First-principles data

reaction Cu(CH3CH(CH2)CH3)* → Cu(CH3C(CH2)CH3)* + H* on Al/Cu-terminated θ-CuAl2(101) by rev-vdW-DF2 (remark: this method missed its lab check; a bond is so stretched that an adsorbate may be little more than its pieces) → E<sub>TS</sub> − E<sub>IS</sub>, with the adsorbed reactant as initial state 0.82 eV
SiH<sub>3</sub>Cl* dissociation to SiH<sub>3</sub>* + Cl* over I-precovered (5.9 nm⁻²), Si-terminated C54-TiSi<sub>2</sub>(111), lateral cell area: 1.36 nm² by rev-vdW-DF2 (remark: this method missed its lab check on clean surfaces' barriers; the layer has a lower arrangement that the search missed; the surface itself rearranges; the path may rise further; only an estimate, as no saddle converged) → E<sub>TS</sub> − E<sub>IS</sub>, with the adsorbed reactant as initial state 0.58 eV, TS energy vs. gas-phase reactant 0.25 eV